Simulation summary

Task: estimate the DFT-HSE06 result for the GaPd₂Sr₂(100) surface (Fdd2) (10.1 Å thin film).
Answer: computed band gap 0.0 eV

Q: What does DFT-HSE06 give for the neutral Sn vacancy (V_Sn) (site 1 of 2) in Sn₂PbS₃ (P1̄) (relative to the pure elements, supercell of 36 atoms) (remark: doubtful: it includes the strain energy of another functional's geometry)?
A: The defect formation energy is 2.4 eV.

Task: estimate the DFT-HSE06 result for the (100) surface of MgCd2Hg2Se5 (I-4m2) (6.5 Å film).
Answer: ionization potential 5.9 eV

Task: estimate the SevenNet-0 (machine-learned potential) result for Sn₈Cd (I4/mmm) (remark: doubtful: it relaxed to a cell whose proportions differ from the given one's by over 8%).
Answer: energy of formation 0.0 eV per atom

Q: What does r2SCAN+SOC give for ScLa₂ (R32)?
A: The density of states within about 0.2 eV of the Fermi level is 1.478 states/eV per atom.

Task: estimate the PET-OMat-S (machine-learned potential) result for a neutral Ni-on-Pd antisite in SrPdNiSb2 (P4/nmm) (30-atom cell, from the pure elements).
Answer: defect formation energy 0.5 eV

Q: What does DFT-r2SCAN give for Ag-site Pt (Pt_Ag) (site 4 of 5) in Al₇Ag₅ (Pm) (1 out of 10)?
A: The lattice constant a is 5.704 Å, the lattice constant b is 3.918 Å, the lattice constant c is 9.153 Å, the mean distance from the doped site to its 12 nearest neighbours is 2.833 Å and the change in volume per atom is -1.541 %.

Q: What does DFT-HSE06 give for the SnNbTiHf(110) surface (P4mm) (12.3 Å thin film)?
A: The work function is 4.5 eV.